First-principles data

crystal; symmetry; case; functional; remark; calculated energy band gap [eV]; measured
AlBN2; R3m; +3% biaxial strain parallel to (0001); LDA; -; 3.01; -
fcc Ag; -; +0.75% biaxial strain parallel to (001); WC; -; 0.00; unstrained Ag (Fm-3m): band gap = 0 eV (a metal, no gap)
Li2PdO2; Immm; -1.5% uniaxial strain parallel to [010]; PBE0@PBE; -; 3.80; -
GeSi3; P-4m2; -2.4% biaxial strain in the (001) plane, other dimensions held; PBEsol; doubtful: the gap is so narrow that the bands may be crossed or inverted; 0.02; -
cassiterite (SnO2); -; at a pressure of 3 GPa; HSE06; -; 2.81; SnO2 (P42/mnm): band gap = 3.5 eV (n-type electrode)
LiRhIn2; Fm-3m; -; vdW-DF-cx; -; 0.00; -
zinc-blende BP; -; at a pressure of 3 GPa; GFN1-xTB (tight binding); -; 2.06; BP (adamantine, F-43m) at ambient pressure: band gap = 2.0 eV (300 K)
NaSrP; P-62m; -; r²SCAN; -; 1.77; -
cuprite (Cu2O); -; at a pressure of 15 GPa; GW (G₀W₀@PBE); -; 0.77; Cu2O (cuprite, Pn-3m) at ambient pressure: band gap = 2.1 eV
LiCdP; F-43m; keeping the LiZnP lattice; optB88-vdW; -; 1.18; unstrained LiCdP (half-Heusler, F-43m): band gap = 1.3 eV
C15 RbBi2; -; keeping the KBi2 lattice; optB88-vdW; -; 0.00; unstrained RbBi2 (Fd-3m): band gap = 0 eV (a metal, no gap)
3C-SiC; F-43m; at a pressure of 10 GPa; PW91; -; 1.55; SiC (3C, F-43m) at ambient pressure: band gap = 2.3 eV (indirect)
ReB2; R-3m; -; r²SCAN; -; 0.00; -
zinc-blende BeSe; F-43m; at 4 GPa; LDA; -; 2.30; BeSe (F-43m) at ambient pressure: band gap = 4.2 eV
GaAl2NP2; P3m1; -; rSCAN; -; 0.58; -
ordered PbTe0.5S0.5; P4/mmm; -; PBE; -; 0.15; -